Crystal; System; Functional; Remark; Density of states N(E) averaged over approximately EF ± 0.4 eV [states/eV per atom]
triniobium octabromide; neutral vacancy on the Nb sublattice in a sheet, 33-atom cell; hybrid DFT (HSE06); doubtful: the average over energy may be far from the value at the Fermi level itself, and can even change the other way; 0.176